First-principles data

Formula & Space group & Case & Theory & Remark & Result \\
\hline
BaGeSi3O9 & P-6c2, No. 188 & lanthanum on the barium site, in the growth that favours it most & r2SCAN with HSE06 band edges & further charges may be stable & defect formation energy at mid-gap 0.70 eV \\
Zr2Fe3Ga4 & Fmmm, No. 69 & - & r2SCAN + spin-orbit coupling & - & magneto-crystalline anisotropy energy density K_MCA 0.18 MJ/m³; magneto-crystalline anisotropy energy E_MCA 0.051 meV per magnetic atom; μ₀H_a 1.0 T; dimensionless magnetic hardness (κ) 1.08; theoretical maximum energy product 38 kJ/m³ \\
Co(O2)F2 & P2/c & - & r2SCAN+U+rVV10 & - & m_e*[010] 14 mₑ \\
laurionite-type Ba(OH)Cl & - & conduction electrons & HSE06 + spin-orbit coupling & - & Seebeck coefficient S at T = 300 K and doping concentration 1e+18 cm⁻³ -421 uV/K; Seebeck coefficient S at T = 300 K and doping concentration 1e+19 cm⁻³ -229 uV/K; Seebeck coefficient S at T = 300 K and doping concentration 1e+20 cm⁻³ -78 uV/K; Seebeck coefficient S at T = 300 K and doping concentration 1e+21 cm⁻³ -35 uV/K \\
Yb4Rh7Ge6 & Im-3m, No. 229 & - & r2SCAN & - & average Yb Bader charge 1.53 e; average Rh Bader charge -0.71 e; average Ge Bader charge -0.19 e \\
double perovskite La2CoFeO6 & P2_1/c, No. 14 & - & r2SCAN+U & - & electron effective mass m* 1.30 mₑ \\
Ga4Sb3As & P-43m, No. 215 & manganese on the gallium site, in the growth that favours it most & r2SCAN+rVV10 with HSE06 band edges & further charges may be stable & defect formation energy at mid-gap 0.83 eV \\
YCu5 (10-10)/orthorhombic BiVO4 (001) interface & - & - & r2SCAN+rVV10 with HSE06 band edges & this method failed a lab check: a barrier's change between two metals on one substrate & electron Schottky barrier 0.20 eV \\
BaIrAuSb2 & P4/nmm, No. 129 & 193Ir Mössbauer spectrum & r2SCAN+rVV10 & - & QS(Ir) -1.47 mm/s; principal component of the electric field gradient at the iridium site -9.52 ×10²¹ V/m²; Ir quadrupolar asymmetry parameter η_Q 0.00 \\
CsVMo2O8 & P-3m1, No. 164 & - & r2SCAN + spin-orbit coupling & - & magneto-crystalline anisotropy energy density K_MCA 0.056 MJ/m³; magneto-crystalline anisotropy energy E_MCA 0.080 meV per magnetic atom \\
Ag2Cr2AsS6 & C2/m, No. 12 & - & r2SCAN + spin-orbit coupling & - & magneto-crystalline anisotropy energy density K_MCA 0.018 MJ/m³; magneto-crystalline anisotropy energy E_MCA 0.013 meV per magnetic atom \\
Fe2Pd3Cu & P4/mmm, No. 123 & - & r2SCAN + spin-orbit coupling & - & Fe orbital moment for magnetization along the c axis 0.067 μ_B; iron orbital moment m_orb for S ∥ a 0.055 μ_B \\
YAlIrO6 & P-31c, No. 163 & - & r2SCAN & - & magnetization M 0.00 μ_B/atom \\
a-Ti58Nb25Si17 & - & - & r2SCAN & a learned potential made the glass & elastic modulus 105.940 GPa \\
Fe2Pt3Zn & P4/mmm, No. 123 & - & r2SCAN + spin-orbit coupling & - & Fe orbital moment for magnetization along the c axis 0.069 μ_B; iron orbital moment m_orb for S ∥ a 0.061 μ_B \\
ScCrMn & I2_12_12_1, No. 24 & - & r2SCAN + spin-orbit coupling & - & magneto-crystalline anisotropy energy density K_MCA 0.055 MJ/m³; magneto-crystalline anisotropy energy E_MCA 0.0093 meV per magnetic atom \\